{"compound": "monoclinic ZrO2", "space_group": "P21/c", "system": "C on O's site next to Mg on Zr's site, charge -1, spin 1/2, on the O site with 3 Zr at a mean 2.09 Å, about C1 symmetry, nucleus: O with 1 C at 1.40 Å, 1 Mg at 2.05 Å and 2 Zr at 2.12 to 2.53 Å, 1.4 Å from the atom with the most spin", "method": "HSE06", "remark": "this charge is never the stable one", "spin-up minus spin-down p occupation in the atom's PAW sphere [electrons]": 0.103}
{"compound": "beta-Ga2O3", "space_group": "C2/m", "system": "Mg on Ga's site next to Mg on Ga's site, charge +1, spin 3/2, on the Ga site with 6 O at a mean 2.00 Å and the Ga site with 6 O at a mean 2.00 Å, about C1 symmetry, nucleus: O with 2 Ga at 1.91 to 2.12 Å and 1 Mg at 2.15 Å, with the most spin", "method": "HSE06", "spin-up minus spin-down p occupation in the atom's PAW sphere [electrons]": 0.701}
{"compound": "alpha-aluminium oxide", "system": "pair made of a substitutional nitrogen impurity at the oxygen site and a substitutional chlorine impurity at the oxygen site, charge +1, spin 1/2, about C1 symmetry, nucleus: N with 4 Al at 1.91 to 2.02 Å, part of the defect and with the most spin", "method": "HSE06", "spin-up minus spin-down p occupation in the atom's PAW sphere [electrons]": 0.529}
{"compound": "wurtzite aluminium nitride", "system": "substitutional gold impurity at the aluminum site, charge 0, spin 1, about C1 symmetry, nucleus: N with 3 Al at 1.86 to 1.89 Å and 1 Au at 2.18 Å, 2.18 Å from the atom with the most spin", "method": "HSE06", "spin-up minus spin-down p occupation in the atom's PAW sphere [electrons]": 0.276}
{"compound": "hafnon (hafnium(IV) silicate)", "system": "pair made of a hydrogen interstitial defect and a substitutional aluminum impurity at the silicon site, charge +1, spin 1/2, about C1 symmetry, nucleus: O with 1 Al at 1.81 Å and 2 Hf at 2.20 to 2.33 Å, with the most spin", "method": "HSE06", "spin-up minus spin-down p occupation in the atom's PAW sphere [electrons]": 0.667}
{"compound": "polar orthorhombic hafnium dioxide", "space_group": "Pca2_1", "system": "pair made of a substitutional nitrogen impurity at the oxygen site and a substitutional fluorine impurity at the oxygen site, charge -1, spin 1/2, on the O site with 3 Hf at a mean 2.10 Å and the O site with 4 Hf at a mean 2.18 Å, about C1 symmetry, nucleus: O with 4 Hf at 2.11 to 2.21 Å, 2.14 Å from the atom with the most spin", "method": "HSE06", "remark": "this charge is never the stable one; the electron may be partly the host's own", "spin-up minus spin-down p occupation in the atom's PAW sphere [electrons]": 0.024}
{"compound": "α-quartz silicon(IV) oxide", "system": "pair made of a substitutional tin impurity at the silicon site and a substitutional tin impurity at the silicon site, charge -1, spin 1/2, about C1 symmetry, nucleus: O with 1 Si at 1.59 Å and 1 Sn at 1.95 Å, 3.04 Å from the atom with the most spin", "method": "HSE06", "remark": "a lower, rearranged state exists", "spin-up minus spin-down p occupation in the atom's PAW sphere [electrons]": 0.007}
{"compound": "HfZrO4", "space_group": "Pc", "system": "N on O's site next to Sr on Hf's site, polar orthorhombic phase, Hf and Zr in alternate (001) planes, charge +2, spin 1/2, on the O site with 2 Hf and 1 Zr at a mean 2.11 Å, about C1 symmetry, nucleus: O with 1 N at 1.35 Å, 2 Hf at 2.35 Å and 2 Zr at 2.48 to 2.51 Å, 1.35 Å from the atom with the most spin", "method": "HSE06", "spin-up minus spin-down p occupation in the atom's PAW sphere [electrons]": 0.128}